First-principles data

Sr6HfO8 (Fm-3m)
functional: HSE06 hybrid DFT
calculated least direct gap: 5.12 eV
calculated band gap with spin-orbit coupling: 5.08 eV

MgZnSi2P4 (I-4)
functional: r²SCAN+rVV10
electrons' distance to the next band at their edge: 0.75 eV
holes' least distance to the next band, among the states near their edge: 0.10 eV
hole mass in the lightest direction: 0.45 mₑ
hole mass in the heaviest direction: 0.59 mₑ
distance from the holes' edge to the other spin's: 0.00 eV
holes' distance to the next band at their edge: 0.17 eV

MgPt4Cu (Cmmm), (131) surface
functional: r2SCAN meta-GGA
remark: on (131), nearest to Pt
energy of CH4's fragments side by side in r2SCAN: 0.09 eV

Rb2Fe2TiMo6O24 (P-1)
functional: r²SCAN+U
energy of formation: -2.08 eV per atom

Ba5V5O14 (P-3m1)
functional: r²SCAN+U
shear modulus: 41 GPa
Young's modulus: 108 GPa

BaGe2O5 (Cmce)
functional: HSE06 hybrid DFT
calculated least direct gap: 3.91 eV

ordered Mg0.5Cd0.5Te (P-4m2), phosphorus incorporated on the tellurium sublattice (PTe)
functional: the study of a defect (r²SCAN+rVV10, against HSE06's band edges, with one trapped carrier's self-interaction removed)
defect's formation energy in mid-gap, under the growth that favours it: 0.68 eV

Li2BaSiTe4 (I-42m)
functional: HSE06+D3
calculated least direct gap: 1.22 eV
calculated band gap with spin-orbit coupling: 1.20 eV
density: 4.90 g/cm³
energy above competing phases: -2 meV/atom

TbPdTl (P-62m)
functional: BEEF-vdW
remark: 4f moments left out
net moment: 0.00 μB per atom

stannite Cu2ZnGeSe4 (I-42m), (112) surface
functional: r²SCAN+rVV10
remark: may be polar
surface energy: 0.61 J/m²

ordered Sr0.5Ca0.5F2 (P4/mmm)
functional: r²SCAN+rVV10
energy of formation: -4.28 eV per atom

AgCdInS3 (I-42d)
functional: a search for surface states (r²SCAN+rVV10)
remark: may differ on a face or cut of like energy
calculated part of the gap that surface states fill: 0.00 eV
calculated reach of filled surface states into the gap: 0.00 eV
calculated reach of empty surface states into the gap: 0.00 eV

La3GaO6 (Cmc2_1)
functional: DD-RSH-CAM
calculated band gap by DD-RSH-CAM: 6.77 eV

Ga2Ti5N3 (R-3m), dilute limit of Si doping
functional: r2SCAN meta-GGA
heat of solution of Si: -0.71 eV
heat of solution of Si at saturation: 0.30 eV
change of volume by one atom of Si: -3.2 Å³

HfZn2Al(110) slab (P4/mmm)
functional: r2SCAN meta-GGA
surface energy: 1.91 J/m²

HfZrO(012) slab (P2_1/c)
functional: r2SCAN meta-GGA
surface energy: 2.11 J/m²

SrMnSi2 (Cmcm), (130) surface
functional: r2SCAN meta-GGA
work function: 3.17 eV

GeMo4S8 (F-43m)
functional: DD-r²SCANH with spin-orbit coupling
excess of the least direct gap over the band gap by DD-r2SCANH: 0.34 eV

AgZnGaTe3 (Cm)
functional: HSE06 hybrid DFT
calculated least direct gap: 0.97 eV

Li3LaAs2 (P-3m1)
functional: r²SCANh
net moment: 0.00 μB per atom

K3SiS3 (C2/m), neutral S vacancy
functional: r2SCAN meta-GGA
change of the net moment by a vacancy: 0.00 μB

CuMnO3(001) slab (P-1)
functional: r2SCAN meta-GGA
ionization potential: 6.17 eV

AgPbBr3 (R3c)
functional: r²SCAN+rVV10
energy of formation: -0.77 eV per atom

PrIr2Zn4 (I4/mmm), neutral praseodymium vacancy (VPr)
functional: r2SCAN meta-GGA
remark: 4f moments left out
change of the net moment by a vacancy: 0.00 μB